Calculated properties

Rb₂SCl₄I₂ (I4/mmm, tetragonal) was studied in r²SCAN+D4, where its calculated minimum vertical band gap equals 1.172 eV.

intermetallic Ti₂Ni₃ (C2/m, monoclinic) (using the Ti₂Pt₃ cell parameters) was studied in AM05+SOC, where its calculated VBM–CBM gap equals 0.00 eV.

NaRa2O6Cl (Fm-3m) was studied in r2SCAN meta-GGA, where its electron effective mass equals 0.48 m_0.

calcium aluminum oxide (Ca₃AlO) (Pm-3m, cubic) was studied in r2SCAN meta-GGA, where its volume equals 22.6 Å³/atom.